First-principles data

DFT (PBEsol) gives LiY2Ga [Fm-3m] a ρ of 4.67 g/cc and a total DOS at the Fermi energy of 0.71 per eV per atom. r2SCAN meta-GGA gives barium cyanamide [#166] a ρ of 3.60 g/cc, an energy above the lowest-energy combination of other phases of 10 meV/atom and a cohesive energy of the solid of 5.74 eV/atom. Measurements on BaCN2 (orthorhombic, Pn21a or Pnma) find a density of 3.11 g/cm³ (single crystal, X-ray density, X-ray diffraction). r2SCAN meta-GGA gives Ca$_3$N [#164] a ρ of 2.00 g/cc, an energy above the lowest-energy combination of other phases of 36 meV/atom, a cohesive energy of the solid of 3.40 eV/atom and a total DOS at the Fermi energy of 0.41 per eV per atom. r2SCAN meta-GGA predicts that CeThO4 [P4/mmm] has a ρ of 8.60 g/cc, an energy above the lowest-energy combination of other phases of 9 meV/atom and a cohesive energy of the solid of 7.49 eV/atom.